{"formula": "InAlPAs", "sg": "Cc", "xc": "HSE06 hybrid DFT", "formation energy per atom [eV per atom]": -0.5}
{"formula": "ordered In₀.₂Ga₀.₄Al₀.₄P", "sg": "I4̄m2", "xc": "DFT (PBEsol)", "formation energy per atom [eV per atom]": -0.4}
{"formula": "Li2Lu2STe3", "sg": "C2", "xc": "r2SCAN+D3(BJ)-ATM", "formation energy per atom [eV per atom]": -1.4}
{"formula": "Y2PtZn", "sg": "Amm2", "xc": "DFT-LDA", "remark": "doubtful: it includes the strain energy of another functional's geometry", "formation energy per atom [eV per atom]": -0.8}